Computed values

[r²SCAN] SiO2 on Si0.75Ge0.25(001) strained to Si, Si dangling bond (backed by two Si and one Ge, a centre of the Pb family) with added O near the interface, 0.9 Å into the Si0.75Ge0.25 from interface 1 (remark: one site in one model; one charge is only metastable; a lower structure may be missing; the passivant also bonds to other atoms; includes a wider rearrangement of the stack; its rebonding leaves an atom further out short of a bond; the same calculation in HSE06 missed its lab check): (+1/0) charge transition level above the VBM of Si0.75Ge0.25 = -0.18 eV, (0/-1) charge transition level above the VBM of Si0.75Ge0.25 = 0.69 eV